[r²SCAN+rVV10] wurtzite AlN with Mg on 12.5% of the cation sites and Hf on 12.5% of the cation sites, with the dopants filling whole columns along c, stress-free, Al36Mg6Hf6N48 cell (remark: this method missed its lab check): squared thickness-mode coupling factor k_t² = 12.2 %
[r²SCAN+rVV10] wurtzite-type GaN with lanthanum substituted on 41.7% of the cation sites, no applied stress, one SQS realization with cell contents Ga28La20N48 (remark: not checked against measurements): squared thickness-mode coupling factor k_t² = 4.4 %
[DFT-r2SCAN] wurtzite GaN with Sc on 41.7% of the cation sites, with the dopants confined to every second basal plane, stress-free, Ga28Sc20N48 cell (remark: not checked against measurements): squared thickness-mode coupling factor k_t² = 6.5 %
[DFT-PBEsol] wurtzite-type Al0.75Sc0.25N with gallium substituted on 16.7% of the cation sites, (0001) film, -2% biaxial strain, one Al28Sc12Ga8N48 SQS (remark: the same calculation in r2SCAN+rVV10 missed its lab check): squared thickness-mode coupling factor k_t² = 6.9 %